According to a mean-field microkinetic model on r²SCAN+rVV10//rev-vdW-DF2 (worse than guessing on published processes), plasma-free ALD of ruthenium on (10-11)-oriented ruthenium (first pulse Ru(C6H6)(chd), second pulse HCOOH) (doses: 10 Pa for 2 s then 100 Pa for 10 s, with 5 s purges, chd: 1,3-cyclohexadiene) (remark: this model missed its lab check; the model has no sink for the precursor's carbon, so any that stays limits growth) has a lowest temperature of the ALD window (scanned from 50 to 400 °C) of 400 °C.